Computed values

When Cu4SnN4 [P-43m] is calculated with DFT (PBE), the density of states within about 0.4 eV of the Fermi level is 0.741 states/eV per atom, the shear modulus (Hill average) is 49.63 GPa, the Young's modulus (Hill average) is 132.8 GPa, the elastic constant C11 is 209.7 GPa, the elastic constant C12 is 99.99 GPa and the elastic constant C44 is 46.44 GPa.
When substitutional Bi on the Sb site (Bi_Sb) in Ga3PAsSb [P3m1, trigonal] (1 in 4) is calculated with PBE+D3(BJ), the density of states within about 0.4 eV of the Fermi level is 0.061 states/eV per atom.
We ran r²SCAN+SOC on Zr substituting for Sc in ScCu2N2Cl [P-6m2] (1 in 4) and found that its density of states within about 0.4 eV of the Fermi level is 0.743 states/eV per atom.
We ran DFT (r2SCAN) on NbSiC2 [P3m1, trigonal] and found that its density of states within about 0.4 eV of the Fermi level is 0.339 states/eV per atom.
We ran DFT (PBE) on NiCoRuVSi8 [Cm, monoclinic] and found that its density of states within about 0.4 eV of the Fermi level is 0.370 states/eV per atom and its energy of mixing from Ru2CoNiSi8 and V2CoNiSi8 in the C2/m structure is 16.19 meV/atom.
We ran DFT (r2SCAN) on neutral interstitial C (C_i) in InAl3 [I4/mmm, tetragonal] (36-atom cell) and found that its density of states within about 0.4 eV of the Fermi level is 0.391 states/eV per atom.
We ran DFT (PBEsol) on PtZn [C2/m] and found that its density of states within about 0.4 eV of the Fermi level is 0.230 states/eV per atom.
When ZrTiN2 [R-3m] is calculated with DFT (PBEsol), the density of states within about 0.4 eV of the Fermi level is 0.374 states/eV per atom.